DFT results

crystal	space group	case	theory	remark	result
HfO2/nitrided SiO2 on Si(001)	-	N atom (bonded to 2 Si at 1.68 to 1.70 Å and 1 Hf at 2.13 Å; 0.5 Å into the amorphous SiO2 from the SiO2/HfO2 interface nearest the channel's lower face) in a stack	HSE06 ΔSCF	atoms' shifts narrowly missed their lab check; one small model of the interface	core-level N 1s binding energy (from the valence band maximum of Si, calibrated to one measured line) 396.46 eV
gas-phase ligand exchange Ru(C2H5)Cp(CO)2 + AlI3 → RuCpI(CO)2 + Al(C2H5)I2	-	-	ωB97X-D3(BJ)	-	activation entropy at 298 K and 1 bar (from separated reactants, singlet path) -190.3 J/(mol K); zero-point contribution to the activation enthalpy (from separated reactants, singlet path) -2.2 kJ/mol
free-standing TiO2(100) thin film (rutile, P42/mnm, 6 cation layers)	-	2×2 supercell, 1 H2O adsorbed on each surface per 54 Å² cell	r2SCAN+rVV10	not checked against measurements	effective coordination number in cation layer 1 (counted from the surface, mean of both faces) 4.7; effective coordination number in cation layer 2 (counted from the surface, mean of both faces) 5.7; effective coordination number in cation layer 3 (counted from the surface, mean of both faces) 5.8
a-InGaZnO4 obtained at a quenching rate of 3 K ps⁻¹	-	O atom (bonded to 1 In and 2 Ga; 2.94 Å from the defect) at an O vacancy holding one H (charge +1; as H on metal; the missing O was bonded to 3 In; nearest metals In at 2.1 Å, In at 2.1 Å, In at 2.2 Å, Zn at 2.9 Å and Ga at 3.4 Å)	HSE06 on r2SCAN geometries	such values missed their lab check; a learned potential made the glass	quadrupole coupling C_Q of ¹⁷O 6.24 MHz
adsorbate-free Co(0001)	-	band of the scissor of CH2 bonded to C and S (one mode per cell) at the reacting site after the step EtSH → SEt* + H* (EtSH dissociates at a bond to H), 0.8 nm² supercell	r2SCAN+rVV10	such values missed their lab check in r2SCAN+rVV10; the product may have lower forms	harmonic wavenumber 1447 cm-1
Cu(111) (clean) vs. a-SiO2 (4.1 OH nm⁻²)	-	initial uptake of HfCl4 after the inhibitor methanesulfonic acid (100 Pa; a layer with a one-molecule gap in each cell wherever it stays), under 10 Pa of precursor	transition-state theory on rev-vdW-DF2//r2SCAN+rVV10 (no better than guessing on published processes)	this method missed its lab check on sticking probabilities; first steps on ideal surfaces, not a film's selectivity; one patch of a glass that a learned potential made; the slab has a lower form; this approach missed its lab check on selectivity; uptake on Cu(111) is rough; uptake on SiO2 may be too low	log10 of the uptake rate on Cu(111) over that on SiO2 (150 °C) 3.5
P in place of one Ti atom 3.8 Å below the Si/Ti-terminated Ti5Si3(0001) surface	-	-	BEEF-vdW on rescaled rev-vdW-DF2 geometries	the same calculation in rev-vdW-DF2 missed its lab check on pure metals	substitution energy (P taken from gaseous PH3 minus 3/2 H2, Ti returned to solid Ti) 1.82 eV
aqueous cleavage of the Si-O bond of Si(OH)2-O in the ring Si(OH)2O(SiH2O) (a cluster model of strained SiO2) by HF with H3O⁺	-	3 extra explicit H2O, [preassociated etchant] = 1 M, associative mechanism	r2SCAN-D4/SMD//B3LYP-D4	this method missed its lab check; the change with temperature is unreliable	log10 of the Eyring rate per bond in s⁻¹ (80 °C, 1 mol/L of preassociated etchant) 6.5
Au cluster with 5 atoms on W(110)	-	adsorption only, no surface reaction	r2SCAN+rVV10	this method missed its lab check	energy of the heaped or upright form less the flat-lying form 0.74 eV
amorphous SiO2 with an OH coverage of 4.1 nm⁻²	-	etch step (*O)3Si(OH) + HF(g) + NH3(g) → (*O)2SiF(OH) + *OH + NH3(g) (HF breaking the Si-O back bond, with NH3 as the proton's relay), initial Si site coordination: 4 O at 1.60/1.63/1.64/1.64 Å, A_cell = 1.45 nm²	transition-state theory on rev-vdW-DF2//r2SCAN+rVV10	r2SCAN+rVV10 missed its lab check on barriers; a higher saddle may lie on the way; one patch of a glass that a learned potential made; one site of one small amorphous model; the products lie above the transition state; the saddle covers only a later part of the step; the surface is metastable, as it has a lower form	log10 of the rate constant of crossing the barrier in s⁻¹ (from the adsorbed state, 25 °C) -2.5; log10 of the rate constant of crossing the barrier in s⁻¹ (from the adsorbed state, 250 °C) 4.0; log10 of the rate constant of crossing the barrier in s⁻¹ (from the adsorbed state, 600 °C) 7.5
one P atom on free-standing monolayer h-BN with a single N vacancy	-	the relaxed defect's two sides differ, and one is called the upper	RPBE-D3(0) on r2SCAN+rVV10 geometries	r2SCAN+rVV10 missed the one such barrier measured; partly strain, at r2SCAN+rVV10's lattice constant	energy relative to the free atom (at the transition state for passing through) -4.30 eV; energy relative to an adatom on the pristine sheet (at the transition state for passing through) -4.16 eV
isolated neutral Ne–Cr atom pair	-	spin treatment: unrestricted, state: lowest found	scalar-relativistic Hartree-Fock	unlike r2SCAN's	net number of unpaired spins (0.5 Å apart) 2; net number of unpaired spins (0.6 Å apart) 2; net number of unpaired spins (0.7 Å apart) 2; net number of unpaired spins (1.6 Å apart) 4
gas-phase reaction GeH3(CF3) → GeH2 + CHF3	-	-	ωB97M(2)//PBE0-D3(BJ)	not checked against measurements	reaction enthalpy at 298 K 121.4 kJ/mol
the reaction CH3C(CH)O* + O* → CH3C(C)O* + OH* on Mo(321)	-	-	harmonic transition-state theory on optB88-vdW//rev-vdW-DF2	the same calculation in rev-vdW-DF2 missed its lab check on barriers	log10 of the forward rate constant in s⁻¹ (200 °C, per site at unit coverages) -0.1; log10 of the forward rate constant in s⁻¹ (300 °C, per site at unit coverages) 2.1; log10 of the forward rate constant in s⁻¹ (400 °C, per site at unit coverages) 3.7; log10 of the backward rate constant in s⁻¹ (300 °C, per site at unit coverages) 2.9
Σ59 (7-13)[11-2] symmetric tilt grain boundary in rock-salt HfN	-	-	r2SCAN	-	radius of the largest interstitial hole, to the nearest nucleus 2.31 Å
Ni2SrGe2	I4/mmm	r2SCAN-relaxed structure	r2SCAN with spin–orbit coupling	-	mean Fermi velocity 5.69 ×10⁵ m/s